First-principles data

compound & symmetry & system & theory & remark & result \\
\hline
NiAl & Pm-3m, #221 & substitutional Cr impurity at the Al site & GGA-PBEsol & not checked against measurements & formation energy relative to the most stable Cr site in the extreme Ni-rich limit, where a native defect has zero formation energy 0.00 eV; formation energy relative to the most stable Cr site in the extreme Al-rich limit, where a native defect has zero formation energy 0.86 eV; ΔE$_f$ relative to the most stable Cr site (midpoint chemical potentials) 0.00 eV \\
Ge(100)-(2×1), with one H on each dimer atom & - & reaction Ge-H* + InMe3 → Ge-InMe2* + CH4 (ligand exchange on a hydrogen-ended surface), 1.28 nm² cell & RPBE//r²SCAN+rVV10 & not checked against measurements & E$_a$ from the adsorbed state 0.90 eV; ΔE$_{TS}$ with reactants at infinite separation as reference 1.26 eV; reverse activation energy from the adsorbed products 2.19 eV; overall activation energy, largest rise from any state to a later one, with desorption included 1.26 eV \\
amorphous Ga-Zn oxide (Ga:Zn = 1:1) & - & Zn atom (neighbours O at 1.92, 1.99 and 2.04 Å; nearest metal Ga at 2.54 Å; 1.7 Å from the defect) at an O vacancy holding one H (charge 0; as H on metal; the missing O was bonded to 1 Ga and 2 Zn; nearest metals Ga at 1.6 Å, Zn at 1.7 Å, Zn at 2.3 Å, Ga at 3.2 Å and Ga at 3.4 Å) & r²SCAN & a learned potential made the glass; this form is never the stable one in HSE06 & l = 0 component of the spin population in the atom's PAW augmentation sphere 0.080 electrons; p-projected spin density integrated over the atomic PAW sphere 0.073 electrons; d contribution to the atomic spin moment inside the PAW sphere 0.006 electrons \\
rutile TiO$_2$ & P4$_2$/mnm, #136 & substitutional W impurity at the Ti site, charge +1, spin 1/2, about D2h symmetry & r²SCAN on HSE06 geometries & - & total spin population on the O atoms 0.12 electrons; total spin population on the Ti atoms 0.34 electrons; total spin population on the W atoms 0.53 electrons \\
polar Pca2₁ phase of ZrO$_2$ with 12.5 cat.% In and 12.5 cat.% Nb & - & zero stress, single Zr$_{24}$In$_4$Nb$_4$O$_{64}$ SQS, lowest-energy unconstrained switching path found, 32 f.u. reversed & r²SCAN+rVV10 & - & volume per cation site (TS) 34.10 Å^3; computed E$_{gap}$ (at the transition state) 3.68 eV \\
rhombohedral LaAlO3 & R-3c & vacancy of La next to a vacancy of O, in its lowest form at each charge & DD-r²SCAN & rough, as the host's stress is far from linear; depends on the cell's size; not checked against measurements & lowest principal value of the elastic dipole tensor for q = +1, E$_F$ = E$_{VBM}$ (positive = expansive) -4.3 eV; middle eigenvalue of the elastic dipole tensor, charge state +1, E$_F$ at the valence band maximum (positive for lattice expansion) 1.9 eV; largest principal value of the elastic dipole tensor in charge state +1 with the Fermi level at the VBM (positive for lattice expansion) 12.2 eV \\
*CCHCHCHCC + *O → *CCCHCHCC + *OH on Mo(111) & - & - & optB88-vdW//rev-vdW-DF2 & not checked against measurements & ΔE$_{rxn}$ (species adsorbed separately) 0.20 eV \\
clean Ir(111) & - & surface Ir atom (bonded to 9 Ir, and to Si of the adsorbate; 0.1 Å above the adsorbate-free surface's top heavy atom) beside reacted SiMe2Cl2 (split into C2H6ClSi (on Ir) and Cl (on Ir)), coverage = 0.98/nm2 & r²SCAN+rVV10 & other products may be lower & min. Ir-Ir bond distance 2.69 Å; longest Ir-Ir bond distance 2.76 Å; Ir–Si bond length to the adsorbate 2.32 Å \\
monoclinic HfO2 & P21/c & Co on Hf's site, net spin 4 μB at charge -1 and 3 μB at charge -2 & DD-r²SCAN & such values missed their lab check & vertical photoluminescence energy for electron capture at charge -1 2.99 eV; vertical defect-to-conduction-band transition energy, initial charge -2 5.03 eV \\
zinc-blende ZnTe & - & interstitial Ta & r²SCAN+rVV10 & - & Bader charge of the Ta atom in charge state +2 1.04 e; Bader charge of the Ta atom in charge state +1 0.88 e; Bader charge of the Ta atom in charge state 0 0.76 e; Bader charge of the Ta atom in charge state -1 0.66 e \\
C on Si's site near the interface of HfO2/SiO2 on Si0.75Ge0.25(001) strained to Si & - & 3.1 Å deep in Si$_{0.75}$Ge$_{0.25}$, from interface 1 at its top (001) face bordering SiO$_2$ & HSE & one site in one model; shallow levels aren't counted & stable charge state q for E$_F$ anywhere in the Si$_{0.75}$Ge$_{0.25}$ band gap 0.00 e \\
gaseous YCl2I & - & name: dichloroiodoyttrium & PBE0-D3(BJ)//ωB97X-D3(BJ) & not checked against measurements; probably a little low, as the bonds to iodine come out too short & electron affinity at the fixed neutral geometry 1.53 eV; vertical electron detachment energy of the anion 1.77 eV \\
SiOCH, modeled as methylated amorphous SiO$_2$ with 2.8 Si-CH$_3$ and 1.4 OH per nm² & - & reaction O-[C4H12NSi]* + Ru(EtCp)2 → O-Ru(EtCp)* + [C4H12NSi]EtCp (Ru(EtCp)2 = bis(ethylcyclopentadienyl)ruthenium) at a full inhibitor layer of bis(dimethylamino)dimethylsilane (bound by SiMe2(NMe2)2 + H* → SiC4H12N* + C2H7N; 0.7 per nm²), surface cell area 1.45 nm² & rev-vdW-DF2//r²SCAN+rVV10 & not checked against measurements; a higher saddle may lie on the way; from a constrained structure, not a true saddle; one patch of a glass that a learned potential made; the slab may have a lower form & ΔE‡ relative to the separated reactants 3.13 eV; activation barrier relative to the adsorbed state 3.84 eV \\
gas-phase dissociation TaO(OMe)3 → TaO(OMe)2 + OCH3 & - & - & ωB97M-V//ωB97X-D3(BJ) & not checked against measurements & BDE(0 K) 4.92 eV \\
Al substituting for Sc at the Σ3 (112)[1-10] symmetric tilt grain boundary in L12 Al3Sc & - & 0.61 solute atoms per nm² & r²SCAN + Landauer transport & this method missed its lab check on pure metals' clean boundaries; may not be converged & RA_doped − RA_clean 0.050 fΩ m²; area-normalized resistance 1.82 fΩ m²; mean reflection coefficient for electrons 50.6 %; Landauer G/A 0.2776 ×10¹⁵ S/m² \\
gaseous BF(OH)⁺ & - & singlet, cation of: fluoro(hydroxo)boron & ωB97X-D3(BJ) & - & zero-point vibrational energy 0.516 eV \\